Calculated properties

At the PBE level, the point defect Co_Cu (site 2 of 2) in KCu2VSe4 [Ama2] (12.5% Co doping) shows an a of 7.760 Å, a b of 18.87 Å, a cell parameter along the c axis of 5.608 Å, a doped-site bond distance d_avg, averaged over the 4 nearest neighbours of 2.347 Å and a ΔV/V (per-atom volumes) of -0.259 %. According to PBE, FeB-type TiSi(001) surface (4.9 Å thin film) has a work function of 4.3 eV. According to r2SCAN, Y2CO [R-3m] has a volume per atom of 15 Å³ per atom. At the LDA level, GeSiO4(001) surface [P21] (21.1 Å thin film) shows a calculated E_g^dir of 2.550 eV. At the PBE level, a neutral Al vacancy (next to 6 Al and 6 Ni) in TiNi2Al3 [P-3m1] (24-atom cell) shows a density of electronic states g(E) within roughly 0.4 eV on either side of the Fermi level of 0.763 states/eV per atom. At the PBEsol level, hcp Co shows an a of 2.458 Å and a cell parameter along the c axis of 3.967 Å. In the lab, it shows a = 2.51 Å (hcp, 298 K). At the PW91 level, m-HfO2(010) surface (5.2 Å thin film) (remark: doubtful: it includes the strain energy of another functional's geometry) shows a specific surface energy of 2.4 J m⁻². According to PBE+D3(BJ), Bi8TeSe5 [P2/m] has an enthalpy of formation of -0.3 eV atom⁻¹. According to PBEsol, a (110)-oriented slab of Mo (≈9-Å-thick layer) has a work function of 4.7 eV. According to optB88-vdW, Sn2GeSb6S3Te9 [Cm] (remark: doubtful: it includes the strain energy of another functional's geometry) has an E_mix (ref. GeSb2STe3 and SnSb2STe3, both R3m) of 0.052 meV per atom. According to PBE+D3(BJ), B substituting for C in SiC [I-4m2] (under +0.5% of biaxial strain in the (001) plane, 6.25% B) (remark: doubtful) has a total spin magnetic moment of the cell of 0.130 μ_B and a largest atomic spin magnetic moment of 0.019 μ_B. According to optB88-vdW, Sr2Pd2In [C2/c] has a density of electronic states g(E) within roughly 0.4 eV on either side of the Fermi level of 0.481 states/eV per atom. According to MACE-MPA-0 (machine-learned potential), the (110) surface of LaTaN2O [Fmmm] (11.2 Å film) has a specific surface energy of 1.0 J m⁻². According to WC, the (100) surface of rutile GeO2 [P42/mnm] (8.9 Å film) has a calculated VBM–CBM gap of 1.9 eV. Experimentally, bulk GeO2 (rutile, P42/mnm) has a band gap of 4.68 eV. At the PBEsol level, the neutral point defect V_C (site 2 of 3) in SnC [P63mc] (36 atoms/cell) shows a mean radial shift ⟨Δr⟩ of the defect's first neighbours (negative if inward) of -0.097 Å and a maximum displacement of a host atom from its unrelaxed position of 0.100 Å. According to PBE, WMo(010) surface [Imma] (4.4 Å thin film) (remark: doubtful: it includes the strain energy of another functional's geometry) has a specific surface energy of 3.0 J m⁻².